Calculated properties

When an ordered monolayer of the thiol C12H26S (R-SH → RS* + ½ H2, R = dodecyl) on pristine TiN(100) (4.48 molecules/nm², 2 per cell) is calculated with rev-vdW-DF2 (remark: not checked against measurements), the ΔE_rxn per molecule (vs uncoated surface + gas, negative if favourable) is -2.14 eV, the monolayer formation energy per unit area from the uncoated surface and the gas (negative if favourable) is -9.6 eV/nm² and the work function of the bare surface is 3.19 eV.

We ran rev-vdW-DF2 on the reaction cyclo[CH2CH2CH2CH2CHCH]* → cyclo[CH2CH2CH2CHCHCH]* + H* on Ru(10-15) (remark: this method missed its lab check) and found that its E_a from the adsorbed reactant is 0.03 eV and its E_a,app (from the gas-phase reactant) is -1.87 eV.

When a Si dangling bond (backed by two O and one Si) with B in place of the Si near the interface of SiO2 on Si(110) (1.4 Å into the amorphous SiO2 from interface 1) is calculated with HSE06 (remark: one site in one model), the M_tot (spin) for charge state 0 is 0.00 μ_B, the shortest bond length of the B atom, to O, charge state 0 is 1.356 Å and the intrinsic atomic orbital (IAO) partial charge of B in charge state 0 is 0.42 e.

When Si_3≡Si• + Cl near the HfO2/Si(001) interface (0.6 Å below the upper HfO2/Si(001) interface (interface 1), in the Si) is calculated with r2SCAN (remark: one site in one model; the site was built around H, so may be tight; a lower structure may be missing; not checked against measurements), the energy change on passivation, with atoms exchanged with Cl2 molecules and the Fermi level at the centre of the silicon band gap (negative if energy is released) is -1.88 eV and the passivation energy with HCl, releasing 1/2 H2 (negative if exothermic, Fermi level at Si midgap) is -0.91 eV.

When the gas-phase dissociative electron attachment e⁻ + CoOI2 → CoI2 + O⁻ is calculated with r2SCAN-D4//ωB97X-D3(BJ) (remark: not checked against measurements; a ground state's spin is unsure; an electronic state is unsure), the 0 K thermochemical limit for the reaction is 1.03 eV.

When diffusion of the Al vacancy along the (01-12) twin boundary in corundum Al2O3 (charge -3) is calculated with r2SCAN (remark: not checked against measurements; no finite-size charge correction), the migration energy along [2-1-10] is 0.85 eV, the migration energy along [01-1-1] is 0.98 eV and the minimum migration barrier over directions, relative to the bulk value is -1.35 eV.

We ran PBE0-D3(BJ)/SMD//B3LYP-D4 on the breaking of the Si-O bond in a cluster model of SiO2, Si(OSiH3)2F-OSiH3, on reaction with H2F3⁻ in the aqueous phase (plus 3 explicit H2O, etchant conc. 1 M, proceeding associatively) (remark: this method missed its lab check) and found that its Gibbs energy change ΔG for forming the prereaction complex from the separated reactants at 25 °C is 32.9 kJ mol⁻¹, its Gibbs energy of activation for TS1 measured from the separated reactants (Si-F formation and H transfer, 25 °C) is 52.1 kJ mol⁻¹, its free energy of the adduct intermediate relative to the isolated reactants at 25 °C is 23.0 kJ mol⁻¹, its G_rel of the second TS (Si–O bond rupture with 2 H transfers, 25 °C, isolated reactants = 0) is 54.4 kJ mol⁻¹ and its Gibbs free energy of the product complex relative to the separated reactants at 25 °C is 11.5 kJ mol⁻¹.

We ran optB88-vdW//rev-vdW-DF2 on the reaction (EtCp)* → cyclo[C(CHCH3)CHCHCHCH]* + H* on Si-terminated NiSi2(111) (remark: not checked against measurements) and found that its reaction energy E_rxn, non-interacting separate adsorbates is -0.33 eV.

When RP-phase Sr5Ti4O13 ((001) film at +2% biaxial strain, space group Cmc21) is calculated with LDA (remark: not checked against measurements), the calculated band gap is 2.01 eV.

We ran transition-state theory on CCSD(T)//PBE0-D3(BJ) on the gas-phase reaction SrCp2 + HF → SrCpF + CpH (remark: not checked against measurements; the saddle lies below the separated products; the reactants first form a complex; the barrier from the reactants' complex may be much higher) and found that its common logarithm of the pseudo-unimolecular rate constant in s⁻¹ at 200 °C with the co-reactant at 100 Pa is 6.5, its common logarithm of the pseudo-unimolecular rate constant in s⁻¹ at 300 °C with the co-reactant at 100 Pa is 5.9 and its common logarithm of the pseudo-unimolecular rate constant in s⁻¹ at 400 °C with the co-reactant at 100 Pa is 5.5.

When SiH2Cl* → SiHCl* + H* on the Sc/Si-terminated ScSi(010) surface (lattice constants c < a < b) is calculated with rev-vdW-DF2 (remark: not checked against measurements), the reaction energy E_rxn, non-interacting separate adsorbates is 0.10 eV.

We ran RPBE-D3//r2SCAN+rVV10 on Hf(OiPr)4 adsorbed on dried amorphous SiO2, with strained, exposed Si and 1.4 free OH per nm² (adsorbed as the whole molecule, 0.34 per square nanometre) (remark: the same calculation in r2SCAN+rVV10 missed its lab check; one small patch, and a learned potential made the glass; counts from the monomer, though the vapour can be largely dimers; the surface is metastable, as it has a lower form; at best metastable, as a reacted form is lower in r2SCAN+rVV10) and found that its adsorption energy, defined as E(adsorbate/surface) − E(surface) − E(free adsorbate) is -2.83 eV.